First-principles data

Hg7InS6Cl5 [P-1] was studied in PBE+D3, where its lattice constant a equals 7.443 Å, its lattice constant b equals 10.457 Å, its lattice constant c equals 13.827 Å, its cell angle α equals 109.13 degrees, its cell angle β equals 105.24 degrees and its cell angle γ equals 93.56 degrees.
β-SeCl4 was studied in GGA-PBE (remark: it relaxed far from the starting structure), where its lattice constant a equals 18.210 Å, its lattice constant b equals 10.207 Å, its lattice constant c equals 17.043 Å and its cell angle β equals 114.32 degrees.